{"compound": "4H-SiC/a-Ca0.8Ti0.2O1.2 interface", "method": "DFT (r2SCAN)", "remark": "a learned potential made the glass", "insulator density [g/cc]": 2.929, "optical dielectric constant of the insulator": 3.283}
{"compound": "InGaAs2/a-Hf0.7Nb0.3O1.84N0.2 interface", "method": "DFT (r2SCAN)", "remark": "a learned potential made the glass; this method failed its lab check", "insulator density [g/cc]": 7.185, "optical dielectric constant of the insulator": 4.463}
{"compound": "GaN/a-Ga0.6Zr0.4O1.7 interface", "method": "DFT (r2SCAN)", "remark": "a learned potential made the glass", "insulator density [g/cc]": 5.076, "optical dielectric constant of the insulator": 3.842}
{"compound": "GaN/a-Sc0.6B0.4O1.5 interface", "method": "DFT (r2SCAN)", "remark": "a learned potential made the glass", "insulator density [g/cc]": 2.777, "optical dielectric constant of the insulator": 3.118}
{"compound": "Ge/a-Mg0.8Ba0.2O interface", "method": "DFT (r2SCAN)", "remark": "a learned potential made the glass; this method failed its lab check", "insulator density [g/cc]": 3.654, "optical dielectric constant of the insulator": 3.071}
{"compound": "amorphous Zr0.6Hf0.4O2 on GaP", "method": "DFT (r2SCAN)", "remark": "a learned potential made the glass; this method failed its lab check", "insulator density [g/cc]": 6.857, "optical dielectric constant of the insulator": 4.459}
{"compound": "InGaAs2/a-Zr0.8Dy0.2O1.9 interface", "method": "DFT (r2SCAN)", "remark": "a learned potential made the glass; this method failed its lab check", "insulator density [g/cc]": 6.002, "optical dielectric constant of the insulator": 4.476}
{"compound": "amorphous InYO3 on GaN", "method": "DFT (r2SCAN)", "remark": "a learned potential made the glass", "insulator density [g/cc]": 5.754, "optical dielectric constant of the insulator": 3.985}